Calculated properties

Formula  Space group  Method  Result
double perovskite NaLa2IrO6  -  r2SCAN meta-GGA  crystallographic density D_x 7.32 g/cc; signed distance to the hull of all other phases (positive above) -24 meV per atom; cohesive energy 5.82 eV atom⁻¹
KCu2S3  P21/c  r2SCAN meta-GGA  crystallographic density D_x 3.17 g/cc; signed distance to the hull of all other phases (positive above) 92 meV per atom; cohesive energy 3.42 eV atom⁻¹
Ca3PtAs2  Pnma  r²SCAN+rVV10  crystallographic density D_x 5.41 g/cc; signed distance to the hull of all other phases (positive above) 45 meV per atom; cohesive energy 4.38 eV atom⁻¹
GaTi3N2  P63/mmc  OFR2  crystallographic density D_x 5.75 g/cc; Fermi-level density of states 0.60 per eV per atom
ordered Mg0.8Hg0.2S  R3m  r²SCAN+rVV10  crystallographic density D_x 3.30 g/cc; signed distance to the hull of all other phases (positive above) 60 meV per atom; cohesive energy 3.68 eV atom⁻¹
Cd3SiO5  P4/nmm  r²SCAN+rVV10  crystallographic density D_x 6.42 g/cc; signed distance to the hull of all other phases (positive above) 4 meV per atom; cohesive energy 4.50 eV atom⁻¹
AgAuTe2Se2  P2/c  r²SCAN+rVV10  crystallographic density D_x 7.71 g/cc; signed distance to the hull of all other phases (positive above) 32 meV per atom; cohesive energy 2.98 eV atom⁻¹; Fermi-level density of states 0.05 per eV per atom
Zr4SiAs  P4/mcc  r2SCAN meta-GGA  crystallographic density D_x 6.61 g/cc; signed distance to the hull of all other phases (positive above) 15 meV per atom; cohesive energy 5.97 eV atom⁻¹; Fermi-level density of states 0.33 per eV per atom
Mn2Sn3O8  C2/m  r²SCAN+U  crystallographic density D_x 5.83 g/cc; signed distance to the hull of all other phases (positive above) 57 meV per atom
NaPaO3  Pm-3m  r²SCAN+rVV10  crystallographic density D_x 6.22 g/cc; signed distance to the hull of all other phases (positive above) 123 meV per atom; cohesive energy 6.54 eV atom⁻¹
WZn15Sn16As24N8  P1  r2SCAN meta-GGA  crystallographic density D_x 5.92 g/cc; signed distance to the hull of all other phases (positive above) 164 meV per atom; cohesive energy 3.05 eV atom⁻¹; Fermi-level density of states 0.07 per eV per atom
CaCu6O6F2  R-3m  r2SCAN meta-GGA  crystallographic density D_x 4.59 g/cc; cohesive energy 4.15 eV atom⁻¹; Fermi-level density of states 0.187 per eV per atom
Mn2Ag3  P4/m  r2SCAN meta-GGA  crystallographic density D_x 8.60 g/cc; signed distance to the hull of all other phases (positive above) 81 meV per atom; cohesive energy 2.95 eV atom⁻¹; Fermi-level density of states 0.37 per eV per atom
Y3InO6  R-3  r2SCAN meta-GGA  crystallographic density D_x 5.48 g/cc; signed distance to the hull of all other phases (positive above) 9 meV per atom; cohesive energy 6.54 eV atom⁻¹
Al2TeSe2  Cc  r2SCAN meta-GGA  crystallographic density D_x 4.09 g/cc; signed distance to the hull of all other phases (positive above) 54 meV per atom; cohesive energy 3.73 eV atom⁻¹
aluminum arsenite  R-3  r²SCAN+D4  crystallographic density D_x 4.02 g/cc; signed distance to the hull of all other phases (positive above) 2 meV per atom